DFT results

- Ta2Pd3Se8 (space group Pbam): AMSET without the carriers' screening of phonons (r2SCAN's bands fitted to HSE06's, with spin-orbit coupling) relative contribution of polar optical phonons to hole scattering in the pure crystal at 300 K 84 %, AMSET p-type PF_best/PF_worst at 300 K and the optimal doping for the best axis 29.0, p-type PF_max (AMSET, best axis, 300 K) 23.2 μW/(cm K²), electrical conductivity σ computed with AMSET for 10¹⁹ cm⁻³ hole doping at 300 K 24 S/cm, μ$_h$ (p = 10¹⁹ cm⁻³, 300 K, AMSET) 15 cm²/Vs
- Ag$_2$MgGeSe$_4$ (space group I$\bar{4}$, tetragonal): AMSET without the carriers' screening of phonons (r2SCAN's bands fitted to HSE06's, with spin-orbit coupling) relative contribution of polar optical phonons to hole scattering in the pure crystal at 300 K 84 %, AMSET p-type PF_best/PF_worst at 300 K and the optimal doping for the best axis 1.2, p-type PF_max (AMSET, best axis, 300 K) 5.0 μW/(cm K²), electrical conductivity σ computed with AMSET for 10¹⁹ cm⁻³ hole doping at 300 K 30 S/cm, μ$_h$ (p = 10¹⁹ cm⁻³, 300 K, AMSET) 19 cm²/Vs
- BaSe$_2$S (space group P$\bar{4}$2$_1$m, tetragonal): AMSET (r2SCAN's bands fitted to HSE06's, with spin-orbit coupling) relative contribution of polar optical phonons to hole scattering in the pure crystal at 300 K 96 %, AMSET p-type PF_best/PF_worst at 300 K and the optimal doping for the best axis 10.3, p-type PF_max (AMSET, best axis, 300 K) 28.7 μW/(cm K²), electrical conductivity σ computed with AMSET for 10¹⁹ cm⁻³ hole doping at 300 K 9 S/cm, μ$_h$ (p = 10¹⁹ cm⁻³, 300 K, AMSET) 6 cm²/Vs
- TiNb$_3$O$_6$ (space group R$\bar{3}$, rhombohedral): AMSET (r2SCAN's bands fitted to HSE06's, with spin-orbit coupling) relative contribution of polar optical phonons to hole scattering in the pure crystal at 300 K 86 %, AMSET p-type PF_best/PF_worst at 300 K and the optimal doping for the best axis 21.5, p-type PF_max (AMSET, best axis, 300 K) 28.4 μW/(cm K²), electrical conductivity σ computed with AMSET for 10¹⁹ cm⁻³ hole doping at 300 K 20 S/cm, μ$_h$ (p = 10¹⁹ cm⁻³, 300 K, AMSET) 12 cm²/Vs
- Ga$_4$GeSb$_2$Te (space group I$\bar{4}$2m, tetragonal): AMSET without the carriers' screening of phonons (r2SCAN's bands fitted to HSE06's, with spin-orbit coupling) relative contribution of polar optical phonons to hole scattering in the pure crystal at 300 K 82 %, AMSET p-type PF_best/PF_worst at 300 K and the optimal doping for the best axis 1.0, p-type PF_max (AMSET, best axis, 300 K) 21.1 μW/(cm K²), electrical conductivity σ computed with AMSET for 10¹⁹ cm⁻³ hole doping at 300 K 359 S/cm, μ$_h$ (p = 10¹⁹ cm⁻³, 300 K, AMSET) 224 cm²/Vs
- CdAlSbS (space group R3m, rhombohedral): AMSET without the carriers' screening of phonons (r2SCAN's bands fitted to HSE06's, with spin-orbit coupling) relative contribution of polar optical phonons to hole scattering in the pure crystal at 300 K 93 %, AMSET p-type PF_best/PF_worst at 300 K and the optimal doping for the best axis 16.3, p-type PF_max (AMSET, best axis, 300 K) 7.7 μW/(cm K²), electrical conductivity σ computed with AMSET for 10¹⁹ cm⁻³ hole doping at 300 K 150 S/cm, μ$_h$ (p = 10¹⁹ cm⁻³, 300 K, AMSET) 94 cm²/Vs
- β-GaSe (space group P63/mmc): AMSET without the carriers' screening of phonons (r2SCAN's bands fitted to HSE06's, with spin-orbit coupling) relative contribution of polar optical phonons to hole scattering in the pure crystal at 300 K 87 %, AMSET p-type PF_best/PF_worst at 300 K and the optimal doping for the best axis 5.8, p-type PF_max (AMSET, best axis, 300 K) 11.3 μW/(cm K²), electrical conductivity σ computed with AMSET for 10¹⁹ cm⁻³ hole doping at 300 K 99 S/cm, μ$_h$ (p = 10¹⁹ cm⁻³, 300 K, AMSET) 62 cm²/Vs
- Ba$_2$CuScO$_4$ (space group P4/mmm, tetragonal): AMSET without the carriers' screening of phonons (r2SCAN's bands fitted to HSE06's, with spin-orbit coupling) relative contribution of polar optical phonons to hole scattering in the pure crystal at 300 K 98 %, AMSET p-type PF_best/PF_worst at 300 K and the optimal doping for the best axis 3.9, p-type PF_max (AMSET, best axis, 300 K) 7.1 μW/(cm K²), electrical conductivity σ computed with AMSET for 10¹⁹ cm⁻³ hole doping at 300 K 8 S/cm, μ$_h$ (p = 10¹⁹ cm⁻³, 300 K, AMSET) 5 cm²/Vs
- pseudobrookite-type MgTi$_2$O$_5$: AMSET without the carriers' screening of phonons (r2SCAN's bands fitted to HSE06's, with spin-orbit coupling) relative contribution of polar optical phonons to hole scattering in the pure crystal at 300 K 93 %, AMSET p-type PF_best/PF_worst at 300 K and the optimal doping for the best axis 2.4, p-type PF_max (AMSET, best axis, 300 K) 23.1 μW/(cm K²), electrical conductivity σ computed with AMSET for 10¹⁹ cm⁻³ hole doping at 300 K 33 S/cm, μ$_h$ (p = 10¹⁹ cm⁻³, 300 K, AMSET) 21 cm²/Vs
- Hg$_2$GeSiP$_4$ (space group I$\bar{4}$, tetragonal): AMSET without the carriers' screening of phonons (r2SCAN's bands fitted to HSE06's, with spin-orbit coupling) relative contribution of polar optical phonons to hole scattering in the pure crystal at 300 K 98 %, AMSET p-type PF_best/PF_worst at 300 K and the optimal doping for the best axis 1.0, p-type PF_max (AMSET, best axis, 300 K) 15.5 μW/(cm K²), electrical conductivity σ computed with AMSET for 10¹⁹ cm⁻³ hole doping at 300 K 171 S/cm, μ$_h$ (p = 10¹⁹ cm⁻³, 300 K, AMSET) 107 cm²/Vs
- Cd$_2$ZnTe$_3$ (space group Cc, monoclinic): AMSET without the carriers' screening of phonons (r2SCAN's bands fitted to HSE06's, with spin-orbit coupling) relative contribution of polar optical phonons to hole scattering in the pure crystal at 300 K 96 %, AMSET p-type PF_best/PF_worst at 300 K and the optimal doping for the best axis 1.0, p-type PF_max (AMSET, best axis, 300 K) 7.6 μW/(cm K²), electrical conductivity σ computed with AMSET for 10¹⁹ cm⁻³ hole doping at 300 K 71 S/cm, μ$_h$ (p = 10¹⁹ cm⁻³, 300 K, AMSET) 44 cm²/Vs
- Pb5Ti5O14 (space group P1): AMSET without the carriers' screening of phonons (r2SCAN's bands fitted to HSE06's, with spin-orbit coupling) relative contribution of polar optical phonons to hole scattering in the pure crystal at 300 K 69 %, AMSET p-type PF_best/PF_worst at 300 K and the optimal doping for the best axis 3.5, p-type PF_max (AMSET, best axis, 300 K) 3.3 μW/(cm K²), electrical conductivity σ computed with AMSET for 10¹⁹ cm⁻³ hole doping at 300 K 5 S/cm, μ$_h$ (p = 10¹⁹ cm⁻³, 300 K, AMSET) 3 cm²/Vs
- AgCuZnSiSe$_4$ (space group I$\bar{4}$, tetragonal): AMSET without the carriers' screening of phonons (r2SCAN's bands fitted to HSE06's, with spin-orbit coupling) relative contribution of polar optical phonons to hole scattering in the pure crystal at 300 K 98 %, AMSET p-type PF_best/PF_worst at 300 K and the optimal doping for the best axis 1.4, p-type PF_max (AMSET, best axis, 300 K) 9.2 μW/(cm K²), electrical conductivity σ computed with AMSET for 10¹⁹ cm⁻³ hole doping at 300 K 63 S/cm, μ$_h$ (p = 10¹⁹ cm⁻³, 300 K, AMSET) 39 cm²/Vs
- AgCuCdSiS$_4$ (space group I$\bar{4}$, tetragonal): AMSET without the carriers' screening of phonons (r2SCAN's bands fitted to HSE06's, with spin-orbit coupling) relative contribution of polar optical phonons to hole scattering in the pure crystal at 300 K 93 %, AMSET p-type PF_best/PF_worst at 300 K and the optimal doping for the best axis 2.6, p-type PF_max (AMSET, best axis, 300 K) 12.0 μW/(cm K²), electrical conductivity σ computed with AMSET for 10¹⁹ cm⁻³ hole doping at 300 K 18 S/cm, μ$_h$ (p = 10¹⁹ cm⁻³, 300 K, AMSET) 11 cm²/Vs